{"formula": "adsorbed silver cluster of 5 atoms on clean GaN(10-10)", "case": "most stable isomer not lying flat on the surface", "xc": "r2SCAN+rVV10", "min. d(Ag–Ag), intracluster [angstrom]": 2.64, "shortest bond length to surface N [angstrom]": 2.15, "Q_Bader of the cluster [e]": 0.34, "net Hirshfeld spin moment of the cluster [Bohr magnetons]": 0.3, "binding energy of the cluster to the surface, relative to the free cluster in the same frozen geometry (positive if bound) [eV]": 5.89}
{"formula": "adsorbed silver cluster of 5 atoms on clean MgO(100)", "case": "energetically best arrangement flat on the substrate", "xc": "r2SCAN+rVV10", "min. d(Ag–Ag), intracluster [angstrom]": 2.68, "shortest bond length to surface O [angstrom]": 2.49, "Q_Bader of the cluster [e]": -0.28, "net Hirshfeld spin moment of the cluster [Bohr magnetons]": 0.8, "binding energy of the cluster to the surface, relative to the free cluster in the same frozen geometry (positive if bound) [eV]": 2.13}
{"formula": "a 5-atom Ag cluster on bare β-Si3N4(0001)", "case": "lowest heaped or upright form", "xc": "r2SCAN+rVV10", "remark": "the surface is metastable, as it has a lower form", "min. d(Ag–Ag), intracluster [angstrom]": 2.57, "shortest bond length to surface N [angstrom]": 2.17, "Q_Bader of the cluster [e]": 0.74, "net Hirshfeld spin moment of the cluster [Bohr magnetons]": 0.3, "binding energy of the cluster to the surface, relative to the free cluster in the same frozen geometry (positive if bound) [eV]": 7.56}
{"formula": "Ag_3 on ML 1T-HfS2", "case": "most stable isomer not lying flat on the surface", "xc": "r2SCAN+rVV10", "min. d(Ag–Ag), intracluster [angstrom]": 2.63, "shortest bond length to surface S [angstrom]": 2.51, "Q_Bader of the cluster [e]": 0.61, "net Hirshfeld spin moment of the cluster [Bohr magnetons]": 0.0, "binding energy of the cluster to the surface, relative to the free cluster in the same frozen geometry (positive if bound) [eV]": 2.78}
{"formula": "adsorbed silver cluster of 3 atoms on clean ZrN(100)", "case": "energetically best arrangement flat on the substrate", "xc": "r2SCAN+rVV10", "min. d(Ag–Ag), intracluster [angstrom]": 2.77, "shortest bond length to surface N [angstrom]": 2.86, "Q_Bader of the cluster [e]": -1.35, "net Hirshfeld spin moment of the cluster [Bohr magnetons]": 0.0, "binding energy of the cluster to the surface, relative to the free cluster in the same frozen geometry (positive if bound) [eV]": 4.22}
{"formula": "a 3-atom Ag cluster on monolayer WSe2", "case": "lowest heaped or upright form", "xc": "r2SCAN+rVV10", "min. d(Ag–Ag), intracluster [angstrom]": 2.60, "shortest bond length to surface Se [angstrom]": 2.62, "Q_Bader of the cluster [e]": 0.28, "net Hirshfeld spin moment of the cluster [Bohr magnetons]": 0.4, "binding energy of the cluster to the surface, relative to the free cluster in the same frozen geometry (positive if bound) [eV]": 1.53}
{"formula": "Ag cluster with 2 atoms on H-covered Si(111), at one H per top Si atom", "case": "most stable isomer not lying flat on the surface", "xc": "r2SCAN+rVV10", "min. d(Ag–Ag), intracluster [angstrom]": 2.54, "shortest bond length to surface H [angstrom]": 1.87, "Q_Bader of the cluster [e]": -0.04, "net Hirshfeld spin moment of the cluster [Bohr magnetons]": 0.0, "binding energy of the cluster to the surface, relative to the free cluster in the same frozen geometry (positive if bound) [eV]": 0.77}
{"formula": "a 3-atom Ag cluster on bare GaAs(110)", "case": "lowest flat-lying form", "xc": "r2SCAN+rVV10", "remark": "the program warned about an electronic state", "min. d(Ag–Ag), intracluster [angstrom]": 2.75, "shortest bond length to surface Ga [angstrom]": 2.57, "Q_Bader of the cluster [e]": 0.13, "net Hirshfeld spin moment of the cluster [Bohr magnetons]": 0.3, "binding energy of the cluster to the surface, relative to the free cluster in the same frozen geometry (positive if bound) [eV]": 4.33}
{"formula": "silver cluster containing 2 atoms, supported on tantalum(110)", "case": "energetically best arrangement flat on the substrate", "xc": "r2SCAN+rVV10", "min. d(Ag–Ag), intracluster [angstrom]": 2.95, "shortest bond length to surface Ta [angstrom]": 2.76, "Q_Bader of the cluster [e]": -0.80, "net Hirshfeld spin moment of the cluster [Bohr magnetons]": 0.0, "binding energy of the cluster to the surface, relative to the free cluster in the same frozen geometry (positive if bound) [eV]": 5.52}
{"formula": "6-atom silver nucleus on the surface of monolayer WS2", "case": "energetically best arrangement flat on the substrate", "xc": "r2SCAN+rVV10", "remark": "the flat form isn't level", "min. d(Ag–Ag), intracluster [angstrom]": 2.66, "shortest bond length to surface S [angstrom]": 2.57, "Q_Bader of the cluster [e]": 0.32, "net Hirshfeld spin moment of the cluster [Bohr magnetons]": 0.0, "binding energy of the cluster to the surface, relative to the free cluster in the same frozen geometry (positive if bound) [eV]": 2.03}
{"formula": "2-atom silver nucleus on the surface of monolayer MoS2", "case": "energetically best arrangement flat on the substrate", "xc": "r2SCAN+rVV10", "min. d(Ag–Ag), intracluster [angstrom]": 2.60, "shortest bond length to surface S [angstrom]": 2.66, "Q_Bader of the cluster [e]": 0.30, "net Hirshfeld spin moment of the cluster [Bohr magnetons]": 0.0, "binding energy of the cluster to the surface, relative to the free cluster in the same frozen geometry (positive if bound) [eV]": 0.99}
{"formula": "Ag_5/α-Al2O3(0001) (clean surface)", "case": "energetically best arrangement flat on the substrate", "xc": "r2SCAN+rVV10", "remark": "the flat form isn't level", "min. d(Ag–Ag), intracluster [angstrom]": 2.70, "shortest bond length to surface O [angstrom]": 2.40, "Q_Bader of the cluster [e]": 0.06, "net Hirshfeld spin moment of the cluster [Bohr magnetons]": 0.5, "binding energy of the cluster to the surface, relative to the free cluster in the same frozen geometry (positive if bound) [eV]": 3.64}
{"formula": "silver cluster containing 4 atoms, supported on copper(111)", "case": "most stable isomer not lying flat on the surface", "xc": "r2SCAN+rVV10", "min. d(Ag–Ag), intracluster [angstrom]": 2.73, "shortest bond length to surface Cu [angstrom]": 2.57, "Q_Bader of the cluster [e]": 0.03, "net Hirshfeld spin moment of the cluster [Bohr magnetons]": 0.0, "binding energy of the cluster to the surface, relative to the free cluster in the same frozen geometry (positive if bound) [eV]": 6.59}
{"formula": "a 4-atom Ag cluster on monolayer h-BN", "case": "lowest flat-lying form", "xc": "r2SCAN+rVV10", "min. d(Ag–Ag), intracluster [angstrom]": 2.59, "shortest bond length to surface B [angstrom]": 3.09, "Q_Bader of the cluster [e]": 0.05, "net Hirshfeld spin moment of the cluster [Bohr magnetons]": 0.0, "binding energy of the cluster to the surface, relative to the free cluster in the same frozen geometry (positive if bound) [eV]": 0.80}
{"formula": "Ag_4 on clean Ge(100)-p(2×2) with buckled dimers", "case": "most stable isomer not lying flat on the surface", "xc": "r2SCAN+rVV10", "remark": "may include a change of the surface itself; an atom lies within the surface", "min. d(Ag–Ag), intracluster [angstrom]": 2.68, "shortest bond length to surface Ge [angstrom]": 2.57, "Q_Bader of the cluster [e]": 0.31, "net Hirshfeld spin moment of the cluster [Bohr magnetons]": 0.0, "binding energy of the cluster to the surface, relative to the free cluster in the same frozen geometry (positive if bound) [eV]": 5.97}